- bixbyite indium oxide, vacancy-nitrogen pair (Vac_In–N_O), charge +1, spin 1/2, on the In site with 6 O at a mean 2.19 Å, about C1 symmetry, nucleus: In with 6 O at 2.11 to 2.39 Å, 3.55 Å from the atom with the most spin: DD-PBE0 on HSE06 geometries (remark: this charge is never the stable one; the isotropic part lacks core polarization) isotropic hyperfine coupling constant a_iso for ¹¹⁵In 15.2 MHz, anisotropic ¹¹⁵In hyperfine interaction constant b (A∥ = a + 2b) 1.50 MHz
- beta-Ga2O3 (space group C2/m), Ca on Ga's site next to In on Ga's site, charge 0, spin 1/2, on the Ga site with 6 O at a mean 2.00 Å and the Ga site with 6 O at a mean 2.00 Å, about C1 symmetry, nucleus: In with 6 O at 2.08 to 2.21 Å, part of the defect, 5.03 Å from the atom with the most spin: HSE06 hybrid DFT (remark: the isotropic part lacks core polarization) isotropic hyperfine coupling constant a_iso for ¹¹⁵In -2.69 MHz, anisotropic ¹¹⁵In hyperfine interaction constant b (A∥ = a + 2b) 0.23 MHz
- InGaZnO4 (space group P2/m), Hf on In's site next to Zn on Ga's site, Ga and Zn ordered in rows, charge +1, spin 1/2, on the In site with 6 O at a mean 2.19 Å, about Cs symmetry, nucleus: In with 6 O at 2.15 to 2.25 Å, 3.14 Å from the atom with the most spin: r²SCAN on HSE06 geometries (remark: the isotropic part lacks core polarization) isotropic hyperfine coupling constant a_iso for ¹¹⁵In -15.5 MHz, anisotropic ¹¹⁵In hyperfine interaction constant b (A∥ = a + 2b) -0.34 MHz
- ZB indium phosphide, phosphorus-phosphorus pair (P_In–P_In), charge -1, spin 1/2, about C1 symmetry, nucleus: In with 4 P at 2.55 to 2.57 Å, 3.74 Å from the atom with the most spin: PBEsol on HSE06 geometries (remark: this charge is never the stable one; the isotropic part lacks core polarization) isotropic hyperfine coupling constant a_iso for ¹¹⁵In 260 MHz, anisotropic ¹¹⁵In hyperfine interaction constant b (A∥ = a + 2b) 5.82 MHz
- wurtzite GaN (space group P63mc), Cd on Ga's site next to In on Ga's site, charge +1, spin 1, about C1 symmetry, nucleus: In with 4 N at 2.10 to 2.12 Å, part of the defect, 5.15 Å from the atom with the most spin: DD-PBE0 on HSE06 geometries (remark: the isotropic part lacks core polarization) isotropic hyperfine coupling constant a_iso for ¹¹⁵In -75.8 MHz, anisotropic ¹¹⁵In hyperfine interaction constant b (A∥ = a + 2b) 2.51 MHz